Simulation summary

Sr6PdCu (#148) was studied in r2SCAN meta-GGA, where its elastic stiffness C11 equals 29.2 GPa, its elastic stiffness C12 equals 9.6 GPa, its elastic stiffness C13 equals 9.8 GPa, its elastic stiffness C33 equals 35.9 GPa, its elastic stiffness C44 equals 9.6 GPa and its elastic stiffness C14 equals -1.8 GPa.
AgInW2O8 (silver indium tungsten oxide) (#13) was studied in r2SCAN meta-GGA, where its elastic stiffness C44 equals 59.1 GPa, its elastic stiffness C55 equals 34.8 GPa, its elastic stiffness C66 equals 24.0 GPa, its elastic stiffness C15 equals 0.0 GPa, its elastic stiffness C25 equals -7.4 GPa and its elastic stiffness C35 equals 4.2 GPa.
Within r2SCAN+rVV10, C6H4CuN6O4 (C2/m) is found to have an elastic stiffness C46 of 0.5 GPa.
Within r2SCAN meta-GGA, BaGa2SiS6 (#1) is found to have an elastic stiffness C44 of 23.4 GPa, an elastic stiffness C55 of 11.5 GPa, an elastic stiffness C66 of 20.6 GPa, an elastic stiffness C14 of 4.8 GPa, an elastic stiffness C15 of 0.1 GPa and an elastic stiffness C16 of 3.8 GPa.
Within r2SCAN meta-GGA, CaCr4C4 (#87) is found to have an elastic stiffness C16 of -8.1 GPa.
Within r2SCAN meta-GGA, ZrCuGaAl (#47) is found to have an elastic stiffness C44 of 77.3 GPa, an elastic stiffness C55 of 88.5 GPa and an elastic stiffness C66 of 96.2 GPa.
Within r2SCAN meta-GGA, CrTh2N3 (Immm) is found to have an elastic stiffness C44 of 134 GPa, an elastic stiffness C55 of 105 GPa and an elastic stiffness C66 of 91.7 GPa.
Ca2AgScSe4 (#10) was studied in r2SCAN meta-GGA, where its elastic stiffness C11 equals 106 GPa, its elastic stiffness C12 equals 35.3 GPa, its elastic stiffness C13 equals 42.1 GPa, its elastic stiffness C22 equals 107 GPa, its elastic stiffness C23 equals 41.4 GPa and its elastic stiffness C33 equals 97.1 GPa.
Ag2RhF5 (#63) was studied in r2SCAN meta-GGA (remark: elastically unstable), where its elastic stiffness C44 equals 12.3 GPa, its elastic stiffness C55 equals 5.3 GPa and its elastic stiffness C66 equals -15.4 GPa.
Within r2SCAN+rVV10, K2PdBr4 (P4/mmm) is found to have an elastic stiffness C11 of 33.4 GPa, an elastic stiffness C12 of 5.7 GPa, an elastic stiffness C13 of 8.0 GPa, an elastic stiffness C33 of 24.9 GPa, an elastic stiffness C44 of 8.0 GPa and an elastic stiffness C66 of 6.1 GPa.
C14H28Co3N6O20P4 (P-1) was studied in r2SCAN+rVV10, where its elastic stiffness C45 equals 4.3 GPa, its elastic stiffness C46 equals 1.9 GPa and its elastic stiffness C56 equals 0.3 GPa.
Within r2SCAN meta-GGA, YPd4GaAl2 (R-3m) is found to have an elastic stiffness C11 of 219 GPa, an elastic stiffness C12 of 102 GPa, an elastic stiffness C13 of 89.7 GPa, an elastic stiffness C33 of 135 GPa, an elastic stiffness C44 of 50.4 GPa and an elastic stiffness C14 of -4.9 GPa.